Crystal	Space group	measured	Theory	εs
tantalum oxide Ta₂O₅	#65	Ta2O5 (phase not stated): static permittivity = 27 (293 K)	r2SCAN+D3(BJ)	204.2